{"compound": "Cd2MgS3SeZn", "space_group": "Cm", "method": "HSE06", "remark": "doubtful: it includes the strain energy of another functional's geometry", "ΔH_mix relative to MgCd3S3Se (Cm) and MgZn3S3Se (Cm) [meV atom⁻¹]": -0.326}